First-principles data

Formula; Space group; System; Theory; Result
iridium; Fm-3m, no. 225; molybdenum impurity atom on the (111) facet, unreconstructed, with the B step (close-packed, with a triangular microfacet), on the vicinal (332) surface with terraces 12.5 Å wide, one Mo per 8.1 Å of step, with Mo in place of a top-layer Ir atom at the step's foot; DFT-PBEsol; Mo site moment, m(Mo) 0.0 μB
AlTa2C; P63/mmc, no. 194; vacancy-assisted Mo migration, on Al's site, paired with a vacancy of Al; DFT-r2SCAN; "transition-state molybdenum magnetic moment 0 μB; relaxation volume at the saddle point 1.8 Å³; d_min(Mo-Al) at the TS 2.58 Å; d_min(Mo-Ta) at the TS 2.61 Å"
zirconium boride; P6/mmm, no. 191; additional atom of molybdenum, having taken the site of one B, which it pushed off; DFT-r2SCAN; "Mo site moment, m(Mo) 0 μB; V_rel 30.1 Å³; shortest molybdenum-boron distance 1.98 Å; shortest molybdenum-zirconium distance 2.51 Å"
gold; Fm-3m, no. 225; vacancy-assisted Mo migration, on Au's site, paired with a vacancy of Au; RPBE on r2SCAN geometries; m_Mo, lowest-energy state 1.96 μB